Computed values

Q: What does PBE0@PBE give for BeZn3Te4 (Cm) (+1% uniaxial strain along [001])?
A: The calculated smallest direct gap is 3.093 eV.

Task: estimate the hybrid DFT (HSE06) result for In2GaAs3 (I-4m2) (-0.8% biaxial strain in the (001) plane).
Answer: calculated smallest direct gap 0.368 eV